DFT results

r²SCAN predicts that a cobalt atom occupying a nickel lattice site (CoNi) in fluorite-type NiSi2 (remark: not checked against measurements) has a triply degenerate eigenvalue of the elastic dipole tensor (> 0 for dilatation of the crystal) of -3.5 eV. RPBE gives a monovacancy (VFe) in bcc Fe (space group Im-3m) (remark: this method missed its lab check) a triply degenerate eigenvalue of the elastic dipole tensor (> 0 for dilatation of the crystal) of -1.7 eV. GGA-PBEsol predicts that the hydrogen interstitial (H_{i}) in fcc Ni (lowest-energy state along the hop path) (remark: the same calculation in RPBE missed its lab check) has a triply degenerate eigenvalue of the elastic dipole tensor (> 0 for dilatation of the crystal) of 3.1 eV. RPBE gives antimony on a lattice site (SbAu) in fcc Au (remark: the same calculation in PBEsol missed its lab check) a triply degenerate eigenvalue of the elastic dipole tensor (> 0 for dilatation of the crystal) of 5.6 eV. r²SCAN predicts that the manganese interstitial (Mn_{i}) in 3C-SiC (lowest-energy state along the hop path) (remark: not checked against measurements) has a triply degenerate eigenvalue of the elastic dipole tensor (q = +2, EF = Ev, > 0 for dilatation of the crystal) of 17.4 eV. GGA-PBEsol gives manganese on a lattice site (MnIr) in fcc Ir (space group Fm-3m) (remark: this method missed its lab check) a triply degenerate eigenvalue of the elastic dipole tensor (> 0 for dilatation of the crystal) of -5.6 eV. r²SCAN gives the lithium interstitial (Li_{i}) in cubic BAs (space group F-43m) (lowest-energy state along the hop path) (remark: not checked against measurements) a triply degenerate eigenvalue of the elastic dipole tensor (q = +1, EF = Ev, > 0 for dilatation of the crystal) of 6.7 eV. DD-r2SCAN predicts that As on In's site in zinc-blende InP (space group F-43m) (in its lowest form at each charge) has a principal value of the isotropic elastic dipole tensor, P, for q = 0 (positive = expansive) of 0.3 eV. HSE06 predicts that interstitial He in diamond cubic Si (space group Fd-3m) (in the lowest form on its migration path) (remark: the same calculation in r2SCAN missed its lab check) has a principal value of the isotropic elastic dipole tensor, P, for q = 0 (positive = expansive) of 2.5 eV. r²SCAN gives Ge on C's site in C (space group Fd-3m) (in its lowest form at each charge) a principal value of the isotropic elastic dipole tensor, P, for q = 0 (positive = expansive) of 31.1 eV. HSE06 predicts that a carbon atom occupying an arsenic lattice site (CAs) in zinc-blende GaAs (global-minimum configuration found for each charge state) has a triply degenerate eigenvalue of the elastic dipole tensor (q = -1, EF = Ev, > 0 for dilatation of the crystal) of -12.6 eV. r²SCAN gives a magnesium atom occupying a cobalt lattice site (MgCo) in fluorite-type CoSi2 (space group Fm-3m) (remark: not checked against measurements) a triply degenerate eigenvalue of the elastic dipole tensor (> 0 for dilatation of the crystal) of 18.4 eV. RPBE gives interstitial He in Al (space group Fm-3m) (in the lowest form on its migration path) (remark: a rival form or path lies close; the same calculation in PBEsol missed its lab check) a triply degenerate eigenvalue of the elastic dipole tensor (> 0 for dilatation of the crystal) of 7.2 eV. r²SCAN predicts that a titanium atom occupying a gallium lattice site (TiGa) in zinc-blende GaP (space group F-43m) (global-minimum configuration found for each charge state) (remark: not checked against measurements) has a triply degenerate eigenvalue of the elastic dipole tensor (q = -1, EF = Ev, > 0 for dilatation of the crystal) of 3.4 eV. HSE06 predicts that the cobalt interstitial (Co_{i}) in zinc-blende SiGe (ordered alloy, lowest-energy configuration for each charge state) (remark: not checked against measurements) has a triply degenerate eigenvalue of the elastic dipole tensor (q = +1, EF = Ev, > 0 for dilatation of the crystal) of 3.1 eV. r²SCAN predicts that the manganese interstitial (Mn_{i}) in alpha-Ge (lowest-energy state along the hop path) (remark: this method missed its lab check) has a triply degenerate eigenvalue of the elastic dipole tensor (q = +2, EF = Ev, > 0 for dilatation of the crystal) of 7.3 eV. RPBE predicts that an iridium atom occupying an aluminum lattice site (IrAl) in B2 NiAl (remark: not checked against measurements) has a triply degenerate eigenvalue of the elastic dipole tensor (> 0 for dilatation of the crystal) of 1.7 eV. GGA-PBEsol gives an iridium atom occupying a ruthenium lattice site (IrRu) in CsCl-type RuAl (remark: not checked against measurements) a triply degenerate eigenvalue of the elastic dipole tensor (> 0 for dilatation of the crystal) of 0.2 eV. r²SCAN predicts that an indium atom occupying a zirconium lattice site (InZr) in B1 ZrN (remark: not checked against measurements) has a triply degenerate eigenvalue of the elastic dipole tensor (> 0 for dilatation of the crystal) of 2.9 eV. GGA-PBEsol gives copper on a lattice site (CuAg) in 3C-Ag (remark: this method missed its lab check) a triply degenerate eigenvalue of the elastic dipole tensor (> 0 for dilatation of the crystal) of -3.5 eV. RPBE predicts that chromium on a lattice site (CrRh) in fcc Rh (remark: the same calculation in PBEsol missed its lab check) has a triply degenerate eigenvalue of the elastic dipole tensor (> 0 for dilatation of the crystal) of -2.2 eV. RPBE gives platinum on a lattice site (PtMo) in Mo (space group Im-3m) (remark: the same calculation in PBEsol missed its lab check) a triply degenerate eigenvalue of the elastic dipole tensor (> 0 for dilatation of the crystal) of -0.1 eV. RPBE predicts that silver on a lattice site (AgNb) in bcc Nb (remark: the same calculation in PBEsol missed its lab check) has a triply degenerate eigenvalue of the elastic dipole tensor (> 0 for dilatation of the crystal) of -0.4 eV. r²SCAN predicts that a monovacancy (VCu) in Cu (space group Fm-3m) (lowest-energy state along the hop path) (remark: the same calculation in PBEsol missed its lab check) has a triply degenerate eigenvalue of the elastic dipole tensor (> 0 for dilatation of the crystal) of -3.9 eV. r²SCAN gives Sn on Mg's site in MgO (space group Fm-3m) (in its lowest form at each charge) (remark: not checked against measurements) a triply degenerate eigenvalue of the elastic dipole tensor (q = +2, EF = Ev, > 0 for dilatation of the crystal) of 9.2 eV. GGA-PBEsol predicts that the sodium interstitial (Na_{i}) in cubic Y2O3 (space group Ia-3) (lowest-energy state along the hop path) (remark: a rival form or path lies close; not checked against measurements) has a triply degenerate eigenvalue of the elastic dipole tensor (q = +1, EF = Ev, > 0 for dilatation of the crystal) of 6.5 eV. DD-r2SCAN gives a nitrogen antisite on the boron site (NB) in BN (space group F-43m) (global-minimum configuration found for each charge state) (remark: not checked against measurements) a triply degenerate eigenvalue of the elastic dipole tensor (q = +2, EF = Ev, > 0 for dilatation of the crystal) of -0.3 eV. GGA-PBEsol gives a rhenium atom occupying a titanium lattice site (ReTi) in rock-salt TiC (space group Fm-3m) (remark: not checked against measurements) a triply degenerate eigenvalue of the elastic dipole tensor (> 0 for dilatation of the crystal) of -2.1 eV.